Computed values

compound	space group	case	functional	computed bandgap energy [eV]	observed
Sc2SnSe3S	Cm	-	HSE	0.74	-
zinc-blende SiGe	-	+1% uniaxial strain along [110]	HSE	1.04	Si0.5Ge0.5 (alloy, amorphous): optical gap = 1.43 eV (film, hydrogenated a-Si,Ge:H, about 50 at.% Ge, magnetron sputtered, Tauc plot)